formula; symmetry; case; functional; cell volume per atom [Å³ per atom]
Na2AuGaF6; C2/m; +1% biaxial strain in the (100) plane; r²SCAN; 14.2
ZnSc2GeN4; I-42m; -; r²SCAN; 13.0
Ni3Ag3Sn2; P4mm, tetragonal; biaxially strained by -1.2% in the (001) plane; r²SCAN; 15.6
CuMoF6; R-3, rhombohedral; -; PET-OMat-S (machine-learned potential); 13.9